{"compound": "La4Sb2Sn", "space_group": "I-42d", "method": "DFT (r2SCAN)", "formation energy [eV atom⁻¹]": -1.20}
{"compound": "cubic TaC(100) deposited on tetragonal AgYTe2(001)", "method": "r2SCAN+rVV10", "remark": "this method failed a lab check: work of separation", "work per unit area to separate the interface into two free surfaces [J m-2]": 0.686}
{"compound": "monoclinic Al2O3(100) deposited on cubic CuBr(100)", "method": "r2SCAN+rVV10", "work per unit area to separate the interface into two free surfaces [J m-2]": 0.346, "shortest distance across the interface [angstrom]": 2.63, "interface dipole [eV]": -0.301}
{"compound": "fcc Ag(100) on top of cubic Li3Sb(100)", "method": "r2SCAN+rVV10 with HSE06 band edges", "remark": "this method failed a lab check: a barrier's change between two metals on one substrate", "barrier height ΦBn [eV]": 0.962, "barrier height ΦBp [eV]": 0.0665}
{"compound": "orthorhombic RuP2(101)/monoclinic Ga2O3(100) interface", "method": "r2SCAN+rVV10 with HSE06 band edges", "VBO (RuP2 − Ga2O3) [eV]": 3.48, "CBO (RuP2 − Ga2O3) [eV]": 0.360}
{"compound": "P63/mmc Mg(0001) on Pm-3n Cr3Si(111)", "method": "r2SCAN+rVV10", "work per unit area to separate the interface into two free surfaces [J m-2]": 2.80, "shortest distance across the interface [angstrom]": 2.72, "contact potential [eV]": -0.285}
{"compound": "MoSe2/HfSe2 van der Waals heterostructure", "method": "r2SCAN+rVV10", "interlayer binding energy [meV/Å²]": 15.5, "interface spacing [angstrom]": 3.53, "interface dipole [eV]": -0.0361}
{"compound": "CdBeS2", "space_group": "I-42d", "method": "an estimate of the branch point (r2SCAN)", "branch-point energy relative to the valence band maximum [eV]": 1.63}
{"compound": "I41/amd BaCu2O2(001) on Fd-3m Si(100), fit 2", "method": "r2SCAN+rVV10 with HSE06 band edges", "VBO (BaCu2O2 − Si) [eV]": -1.08, "CBO (BaCu2O2 − Si) [eV]": 0.386}
{"compound": "tetragonal Nb5Te4(110) deposited on tetragonal BaTiO3(210)", "method": "r2SCAN+rVV10", "shortest distance across the interface [angstrom]": 1.85, "interface dipole [eV]": 0.834}
{"compound": "cubic MgPd(110) deposited on monoclinic Cu2GeS3(010)", "method": "r2SCAN+rVV10", "remark": "this method failed a lab check: work of separation", "work per unit area to separate the interface into two free surfaces [J m-2]": 1.57}
{"compound": "NiGe/InGaAs2(001)", "method": "r2SCAN with HSE06 band edges", "remark": "this method failed a lab check: a barrier's change between two contacts on one III–V crystal; this method failed a lab check: a barrier's change between two nitrides or other such compounds on Si or Ge", "barrier height ΦBn [eV]": -0.0823, "barrier height ΦBp [eV]": 0.601}